Calculations on H in an interstitial position (H_i) in LaMg12 [I4/mmm] with r²SCAN yield a change of the cell's net moment with one H atom added of 0.00 μB.
With BEEF-vdW, we obtain for interstitial H in MgPd3 [I4/mmm] a change of the cell's net moment with one H atom added of 0.00 μB.
With r²SCAN, we obtain for H in an interstitial position (H_i) in Mg5Ga2 (pentamagnesium digallide) [Ibam] a change of the cell's net moment with one H atom added of 0.00 μB.
Calculations on H in an interstitial position (H_i) in Zr3Cu4Si6 [I4/mmm] with r²SCAN yield a change of the cell's net moment with one H atom added of 0.00 μB.
Calculations on interstitial H in Mg3Pd [P63cm] with r²SCAN yield a change of the cell's net moment with one H atom added of 0.00 μB.
Calculations on interstitial H in HfTi2C3 [Immm] with r²SCAN yield a change of the cell's net moment with one H atom added of 0.00 μB.
With r²SCAN, we obtain for interstitial H in Ho2CoGa8 [P4/mmm] (remark: 4f moments left out) a change of the cell's net moment with one H atom added of 0.00 μB.
Calculations on H in an interstitial position (H_i) in TaMoC [C2/m] with r²SCAN yield a change of the cell's net moment with one H atom added of 0.00 μB.
Calculations on H in an interstitial position (H_i) in SrLaPt [Pnma] with r²SCAN yield a change of the cell's net moment with one H atom added of 0.00 μB.
With MS2, we obtain for H in an interstitial position (H_i) in ScAu4 [I4/m] a change of the cell's net moment with one H atom added of 0.00 μB.
With r²SCAN, we obtain for H in an interstitial position (H_i) in Nb5Ge [Cmmm] a change of the cell's net moment with one H atom added of 0.00 μB.
With r²SCAN, we obtain for interstitial H in Ba2Zn3Si [Fmmm] a change of the cell's net moment with one H atom added of 0.49 μB.